{"compound": "amorphous In-Ga oxide (In:Ga = 1:2)", "system": "O atom (bonded to 2 In and 2 Ga at 1.86 to 2.32 Å), defect-free, quenched sample 5", "method": "r2SCAN", "remark": "such values missed their lab check; a learned potential made the glass", "¹⁷O quadrupolar coupling constant C_Q [MHz]": 2.07, "EFG asymmetry parameter η": 0.30}
{"compound": "Ga-Zn-O in the amorphous phase (Ga:Zn at. ratio 5:1)", "system": "O atom (bonded to 3 Ga; 3.10 Å from the defect) at interstitial H (charge -1; as a hydroxyl; nearest metals Ga at 2.5 Å, Zn at 2.5 Å, Ga at 2.6 Å, Ga at 2.7 Å and Ga at 2.9 Å)", "method": "HSE06 on r²SCAN geometries", "remark": "such values missed their lab check; a learned potential made the glass; metals trap two of the electrons", "¹⁷O quadrupolar coupling constant C_Q [MHz]": 5.84}